{"formula": "TaGe2/Si(111)", "xc": "r2SCAN", "specific interfacial energy [J/m^2]": 1.23}
{"formula": "Al/Cd2SeTe(001)", "xc": "r2SCAN", "specific interfacial energy [J/m^2]": 0.670}
{"formula": "Zr/CdTe(001)", "xc": "r2SCAN", "specific interfacial energy [J/m^2]": -0.314}
{"formula": "ScSi on InAlAs2(110)", "xc": "r2SCAN", "specific interfacial energy [J/m^2]": 0.303}
{"formula": "Tl/BAs(001)", "xc": "r2SCAN", "specific interfacial energy [J/m^2]": 0.611}
{"formula": "Er3Si5/CdS(000-1)", "xc": "r2SCAN", "specific interfacial energy [J/m^2]": -1.44}
{"formula": "WC/GaAs(110)", "xc": "r2SCAN", "specific interfacial energy [J/m^2]": 2.65}
{"formula": "Ni2Si/InGaP2(001)", "xc": "r2SCAN", "specific interfacial energy [J/m^2]": 1.24}